DFT results

formula, system, functional, remark, E_CBM − ε(+1/-1) for the lowest-energy site at each q (hydride only at q = -1) [eV], energy separation EC − ET for the +1/-1 transition between the lowest-energy sites of the two charge states [eV]
interstitial H in amorphous In-W-Zn-O with an In:W:Zn atomic ratio of 3:1:2, "structure 2, 155 atoms per cell", HSE06, a learned potential made the glass; not checked against measurements; the RPA puts such levels lower in energy, -0.27, 0.24